We ran HSE06 on r2SCAN geometries on a Zn atom (neighbours O at 1.97, 2.00 and 2.09 Å; H at 1.67 Å; nearest metal Zn at 2.88 Å; 1.67 Å from the defect) at an O vacancy with one H 2.2 Å away (charge -1; as H on metal; the missing O was bonded to 1 In and 3 Zn; the metals nearest to the vacant site are Zn at 1.6 Å, In at 1.9 Å, Zn at 2.1 Å, Zn at 2.2 Å and Zn at 3.2 Å) in non-crystalline In-Zn oxide of metal composition In:Zn = 1:3 (remark: such values missed their lab check; a learned potential made the glass; the structure isn't a minimum in HSE06; it may ionize in a larger cell; metals trap two of the electrons, and in HSE06 such forms are almost never as stable as charge +1) and found that its quadrupole coupling C_Q of ⁶⁷Zn is 22.3 MHz and its field-gradient asymmetry η is 0.76.
We ran r2SCAN ΔSCF on a Ga atom (neighbours O at 1.84, 1.85 and 1.87 Å; H at 1.59 Å; nearest metal Ga at 3.27 Å; 1.59 Å from the defect) at an O vacancy holding one H (charge +1; as H on metal; the missing O was bonded to 2 In and 1 Ga; nearest metals Ga at 1.7 Å, In at 2.4 Å, In at 2.6 Å, In at 3.3 Å and In at 3.6 Å) in amorphous In-Ga-Zn oxide (In:Ga:Zn = 4:1:1) (remark: not checked against measurements; a learned potential made the glass; without the cell's charged background, about 0.2 eV higher per unit of positive charge) and found that its core-level Ga 2p binding-energy shift (relative to its element's mean in the defect-free film) is 0.09 eV.
When an O atom (bonded to 1 Al at 1.76 Å, 1 Zn at 2.00 Å and 1 In at 2.11 Å; 2.4 Å from the defect's centre; 1.8 Å into the amorphous InGa3Zn2O8 from the interface) at N on O's site with added H (charge +4; spin moment 2 μB; 0.4 Å into the amorphous InGa3Zn2O8 from the interface) in a stack of a-Al2O3-coated a-InGa3Zn2O8 is calculated with PBEsol ΔSCF on HSE06 geometries (remark: atoms' shifts narrowly missed their lab check; one small model of the interface; includes a wider rearrangement of the stack; an unsure alignment), the initial-state part of the O 1s shift (relative to the same atom without the defect) is 0.81 eV and the final-state (screening) part of the O 1s shift (relative to the same atom without the defect) is -0.15 eV.
We ran binary-encounter-Bethe (BEB) theory on G0W0 levels//ωB97X-D3(BJ) on gaseous Ni(MeCp)(allyl) (name: (allyl)(methylcyclopentadienyl)nickel) (remark: not checked against measurements) and found that its total electron-impact ionization cross section at 50 eV is 25.7 Å², its total electron-impact ionization cross section at 70 eV is 27.4 Å², its total electron-impact ionization cross section at 100 eV is 27.0 Å², its total electron-impact ionization cross section at 200 eV is 22.2 Å², its total electron-impact ionization cross section at 500 eV is 13.6 Å² and its total electron-impact ionization cross section at 1000 eV is 8.46 Å².